Relaxed structures from a DFT study of the reaction Ti(N(CH3)2)2Cl2* → Ti(N(CH3)2)2Cl* + Cl* on Al-terminated γ-TiAl(110) precovered with 5.8 C2H5 per nm²

They can include metastable forms and reference structures, such as a clean host or a free molecule. Learned potentials proposed many of the starting structures, and made any amorphous part.

A slab (Al48C16H40Ti36), relaxed in rev-vdW-DF2 with the first 48 atoms held:
140
Lattice="12.1905 0 0 -4.0635 11.2331 0 0 0 30" pbc="T T F"
Al 0 1.404 6
Al 4.064 1.404 6
Al 8.127 1.404 6
Al 0 4.212 6
Al 4.064 4.212 6
Al 8.127 4.212 6
Al 0 7.021 6
Al 4.064 7.021 6
Al 8.127 7.021 6
Al 0 9.829 6
Al 4.064 9.829 6
Al 8.127 9.829 6
Ti 2.032 0 7.404
Ti 6.095 0 7.404
Ti 10.159 0 7.404
Ti 2.032 2.808 7.404
Ti 6.095 2.808 7.404
Ti 10.159 2.808 7.404
Ti -2.032 5.617 7.404
Ti 2.032 5.617 7.404
Ti 6.095 5.617 7.404
Ti -2.032 8.425 7.404
Ti 2.032 8.425 7.404
Ti 6.095 8.425 7.404
Al 0 1.404 8.808
Al 4.064 1.404 8.808
Al 8.127 1.404 8.808
Al 0 4.212 8.808
Al 4.064 4.212 8.808
Al 8.127 4.212 8.808
Al 0 7.021 8.808
Al 4.064 7.021 8.808
Al 8.127 7.021 8.808
Al 0 9.829 8.808
Al 4.064 9.829 8.808
Al 8.127 9.829 8.808
Ti 2.032 0 10.212
Ti 6.095 0 10.212
Ti 10.159 0 10.212
Ti 2.032 2.808 10.212
Ti 6.095 2.808 10.212
Ti 10.159 2.808 10.212
Ti -2.032 5.617 10.212
Ti 2.032 5.617 10.212
Ti 6.095 5.617 10.212
Ti -2.032 8.425 10.212
Ti 2.032 8.425 10.212
Ti 6.095 8.425 10.212
Al -0.009 1.411 11.605
Al 4.061 1.447 11.594
Al -0.002 4.194 11.606
Al 8.143 4.19 11.637
Al -0.008 6.988 11.636
Al 4.055 7.019 11.63
Al 8.148 7.033 11.586
Al -0.015 9.824 11.607
Al 4.058 9.816 11.61
Al 8.14 1.378 11.662
Al 4.058 4.233 11.686
Al 8.14 9.848 11.658
Ti 1.987 11.19 12.917
Ti 2.062 0.05 13.026
Ti 6.143 2.816 13.03
Ti 10.145 5.587 13.012
Ti 6.145 5.671 12.982
Ti -1.991 8.427 13.011
Ti 1.958 8.369 13.035
Ti 6.122 8.455 13.03
Ti 10.145 2.739 13.108
Ti 2.009 2.845 13.108
Ti 1.972 5.605 13.116
Ti 6.112 11.228 13.085
Al 8.19 7.024 14.247
Al 0.088 1.355 14.283
Al 4.168 1.47 14.262
Al -0.146 4.21 14.299
Al 4.12 7.046 14.305
Al 3.947 9.786 14.283
Al -0.135 7.027 14.646
Al 8.021 4.226 14.685
Al 8.415 9.789 14.691
Al -0.14 9.92 14.67
H 9.725 0.362 15.022
Al 7.079 1.318 15.019
H 9.582 2.182 14.969
H 2.598 3.382 14.96
Al 5.096 4.202 15.045
C 10.342 1.328 15.061
C 1.789 4.184 15.086
H 2.346 5.175 15.123
C 10.821 1.438 16.54
C 1.275 3.903 16.53
H 4.802 0.163 16.59
C 7.786 9.591 16.617
H 6.695 9.751 16.59
C 0.091 10.498 16.617
H -0.298 1.209 16.683
H 1.374 2.829 16.744
H 0.214 4.168 16.692
C 8.115 4.519 16.703
H 9.786 5.917 16.749
C 0.112 7.095 16.669
H 7.605 7.414 16.74
H 2 8.215 16.66
H 2.239 0.303 16.842
H 10.662 2.459 16.906
H 7.346 5.286 16.894
H 4.63 10.38 16.91
C 7.491 0.992 16.958
C 4.588 4.493 16.959
H 3.695 5.138 16.962
H 2.194 6.511 17.007
H -0.574 7.893 17.006
H -0.281 6.174 17.125
H 10.282 0.741 17.194
H 7.77 3.624 17.244
H 10.241 4.272 17.17
C 1.526 7.368 17.18
H 0.679 9.746 17.163
H 2.905 10.113 17.206
H 8.213 10.403 17.224
H 8.29 1.677 17.277
H 1.841 4.46 17.288
C 9.438 5.017 17.277
H 9.163 8.033 17.322
C 8.085 8.25 17.283
H 3.722 2.514 17.407
H 5.385 5.135 17.373
C -1.187 10.821 17.391
C 3.74 10.797 17.415
H 6.585 1.346 17.481
H -1.79 9.917 17.56
C 4.376 3.274 17.866
H 5.332 2.78 18.09
H 1.551 7.581 18.264
H 7.701 8.199 18.318
H 3.092 0.027 18.381
H 9.367 5.268 18.35
H 3.941 10.741 18.499
H 3.924 3.55 18.834
